{"compound": "BaCuAsSe3", "space_group": "P21/m, no. 11", "method": "r2SCAN+rVV10", "energy above the convex hull [meV atom⁻¹]": 99, "cohesive energy Ec [eV/atom]": 3.78, "density [g cm⁻³]": 5.72}
{"compound": "Rb2IBr", "space_group": "R-3m, no. 166", "method": "r2SCAN+rVV10", "energy above the convex hull [meV atom⁻¹]": 6, "cohesive energy Ec [eV/atom]": 2.99, "density [g cm⁻³]": 3.55, "ΔHf (incl. SOC) [eV/atom]": -1.833}